DFT results

[RPBE] Ti at the Σ7 (321)[-111] symmetric tilt grain boundary in fcc Cu, one solute atom per 0.96 nm² (remark: the same calculation in r2SCAN missed its lab check): segregation energy from a substitutional site in bulk Cu (negative if bound) (most stable site) = -0.47 eV